formula; space group; system; functional; remark; result; experimental value
La4N2Cl; P-3m1; no spin; r²SCAN+rVV10; -; formation energy -1.54 eV per atom; -
TbMnO3; Pnma; -; r²SCAN+U; 4f moments left out; "largest atomic moment 3.34 μB; magnetisation 0.82 T; lead of parallel spins over the best other order 4 meV per magnetic atom"; -
orthorhombic Th2Cu2Pb; Cmmm, no. 65; -; r2SCAN; -; calculated band gap 0.00 eV; -
rhombohedral Na3Au3Sb2; R-3m, no. 166; -; r²SCAN+rVV10; -; magnetic moment 0.00 μB per atom; -
monoclinic NaAlP; C2/m, no. 12; -; r2SCAN; -; volume 21.6 Å³ per atom; -
monoclinic BaCuB2O5; C2, no. 5; -; r²SCAN+U; -; formation energy -2.49 eV per atom; -
fayalite (Fe2SiO4); -; -; PBEsol+DMFT at 600 K, paramagnetic; -; "largest instantaneous local moment along one axis by DMFT 3.90 μB; paramagnet's largest lasting local moment along one axis by DMFT 3.88 μB; gap of the paramagnet by DMFT 3.4 eV"; -
triclinic Li2Ca2P6O18·8H2O; P-1, no. 2; -; r²SCAN+rVV10; -; "density 2.30 g/cm³; energy above competing phases 27 meV/atom; cohesive energy 4.63 eV/atom"; -
beta-MgMoO4; -; -; r²SCAN+U; -; formation energy -2.40 eV per atom; formation enthalpy -329.9 kcal/mol (298 K)
orthorhombic Sc6Ni2Pd(110); Immm, no. 71; no spin; r2SCAN; -; work function 3.39 eV; -
MnVO3-II; -; -; r²SCAN+U; -; formation energy -2.29 eV per atom; -
Ti3S4; C2/m; -; r2SCAN; -; volume 17.2 Å³ per atom; -
orthorhombic Ba4Y2Fe2O11; Pmc21, no. 26; -; HSE06; -; calculated least direct gap 2.32 eV; -
orthorhombic CaPdBi(201); Pnma, no. 62; -; r2SCAN; -; work function 3.43 eV; -
orthorhombic ZnAsP; I212121, no. 24; -; the RPA on formation and cohesion (on r²SCAN's orbitals); -; cohesive energy by the RPA 2.60 eV per atom; -
rhombohedral RbIrS2; R-3m, no. 166; -; r2SCAN; -; magnetic moment 0.00 μB per atom; -